DFT results

| Compound | Symmetry | Case | Theory | Remark | Result |
|---|---|---|---|---|---|
| In₇GaP₄As₄ | R3m | neutral phosphorus monovacancy (site 1 of 4), 48-atom cell, μ_i = μ_i(pure element) | vdW-DF | doubtful: it includes the strain energy of another functional's geometry | E_f 1.84 eV |
| SrAgP(112̄0) | P6₃/mmc | 4.4 Å slab | HSE06 | - | E_vac − E_CBM 2.66 eV |
| cubic perovskite KNiF₃ | - | neutral potassium monovacancy, 40-atom host supercell | r2SCAN | doubtful | total magnetic moment per cell 0.003 μB; largest on-site spin moment 1.772 μB |
| Ti₅Pd₃ | P4/mmm | neutral palladium monovacancy (site 2 of 2), Ti-rich case, periodic cell with 32 atoms | PBEsol | - | E_f 1.34 eV |
| Ta₃Ni₂ | I4/mmm | neutral tantalum monovacancy (14-fold site), Ta-rich case, periodic cell with 25 atoms | MS1 | doubtful: it includes the strain energy of another functional's geometry | E_f 3.24 eV |
| InGa₃Se₄ | P6₃mc | substitutional sulfur on the selenium site (site 4 of 4), on 1 of 24 sublattice sites | r2SCAN+D3(BJ) | - | a 3.807 Å; unit-cell edge length c 32.63 Å; mean distance between the dopant and its 3 nearest neighbours 2.369 Å; relative change in mean atomic volume -0.517 % |
| KCrO₂ | P6₃/mmc | neutral oxygen monovacancy, 32-atom host supercell | HSE06 | not the ground state | theoretical largest eigenvalue gap in the neighborhood of the Fermi level 2.210 eV; theoretical HOMO-LUMO energy gap ΔE_HL 2.210 eV; total magnetic moment per cell 24 μB; largest on-site spin moment 2.655 μB |
| Mn3N2 | R-3c | (0001) surface, 6.8 Å film | MS-B86bl | - | work function φ 4.81 eV |
| LaYBC₂ | I4mm | - | BEEF-vdW | doubtful: it includes the strain energy of another functional's geometry | formation energy from the elements -0.41 eV atom⁻¹ |
| Y₄AgAl₃ | - | slab cut parallel to the (110) plane, thickness ≈ 10 Å | r2SCAN | - | DOS near E_F (about ±0.2 eV) 0.629 states/eV per atom |
| HoCoIn5 | P4/mmm | Ni substituting for Co, 1 in 4 | r2SCAN+SOC | doubtful | DOS near E_F (about ±0.4 eV) 0.555 states/eV per atom |
| NbPd₂(110) | I4/mmm | 11.8 Å slab | SevenNet-l3i5 (machine-learned potential) | - | surface energy σ 1.23 J/m2 |
| MgTi₄S₈ | R3̄m | - | HSE06 | - | DOS near E_F (about ±0.4 eV) 0.357 states/eV per atom |
| CrMoCN(112̄0) | P3m1 | 7.0 Å slab | LDA | - | DOS near E_F (about ±0.2 eV) 0.630 states/eV per atom |
| Sb₃AsS₆ | Pmc2₁ | two-dimensional structure, 2-layer-thick film | HISS | doubtful | E_vac − E_CBM 4.68 eV |
| Sc2Ni4GaGe3 | P-4m2 | Cd substituting for Ga, 1 in 4 | PET-MAD-S 1.6 (machine-learned potential) | - | energy of substitution 1.33 eV |